## ZnCd₄SeTe₄ (Imm2, #44)
r2SCAN0 results
calculated minimum direct band gap: 2.367 eV

## LiYSe₂ (P4/mmm, #123), lattice fixed to that of LiYS₂
r2SCAN results
mean nearest-neighbour distance: 2.649 Å
average Se-site bond length (6 nearest neighbors): 2.726 Å

## Hf₂PdPt₃ (P4mm, #99)
WC results
calculated band-gap energy: 0.0 eV

## ZrIrAuIn (F4̄3m, #216)
r2SCAN results
lowest optical phonon frequency at Γ (imaginary shown as negative): 44.80 cm-1

## Mo₂PtNi (P4/mmm, #123)
LDA results
remark: doubtful
density of states within about 0.2 eV of the Fermi energy: 0.890 states/eV per atom
average electron speed at the Fermi level: 3.220 10⁵ m/s

## Ga₃BP₄ (R3m, #160), uniaxial ε_[0001] = +2%, ε⊥ = 0
r2SCAN+D3(BJ)-ATM results
remark: doubtful
direction-averaged optical dielectric constant: 9.685
directionally averaged long-wavelength refractive index: 3.112

## In₂Al₂SbAs₃ (P4̄m2, #115), under uniaxial strain of +0.75% in the [001] direction
r2SCAN+SOC results
E_strain: 0.270 meV/atom
uniaxial stress σ (positive in tension): 0.434 GPa

## CoLi7 (I4/mmm)
MACE-MPA-0 (machine-learned potential) results
shear modulus (VRH average): 7.85 GPa
E_VRH: 20.95 GPa
C11: 29.51 GPa
C12: 14.39 GPa
C13: 20.11 GPa
C33: 22.23 GPa